Calculated properties

We ran HSE06-D3(BJ)//r2SCAN+rVV10 with a ωB97M-V cluster correction on the etch step (*Si)2SiBr2 + HBr(g) → (*Si)SiBr3 + *SiH (HBr breaking the Si-Si back bond; once the site has reacted with 1 HBr) on Si(100)-(2×1):H with one H per dimer atom (periodic slab with a lateral area of 1.18 nm²) (remark: r2SCAN+rVV10 missed its lab check on barriers) and found that its forward barrier from the adsorbed state is 1.52 eV, its TS energy relative to isolated reactants is 1.33 eV and its reverse barrier height is 1.95 eV.
When the reaction O-H* + AlHMe2 → O-AlHMe* + CH4 (AlHMe2 = hydridodimethylaluminium) on methylated a-SiO2 (SiOCH model) with 2.8 Si-CH3 and 1.4 OH per nm² (lateral cell area: 1.45 nm²) is calculated with ωB97M-V//r2SCAN+rVV10 (remark: r2SCAN+rVV10 missed its lab check on barriers; one patch of a glass that a learned potential made; the slab may have a lower form), the activation energy Ea referenced to the adsorbed state is 0.65 eV and the ETS relative to the separated reactants is -0.45 eV.
We ran r2SCAN+rVV10 on the reaction GeCl2(g) → GeCl2* (addition to dangling bonds; the Ge atom bridges the two sites) at two bonded surface atoms (bare Ge and bare Ge) on otherwise H-passivated Si(110) surface (1.25 nm² slab cell) (remark: this method missed its lab check on barriers; a barrierless path may exist) and found that its Ea (relative to the adsorbed state) is 0.19 eV, its ETS relative to separated reactants is -0.72 eV and its activation energy of the reverse reaction is 0.38 eV.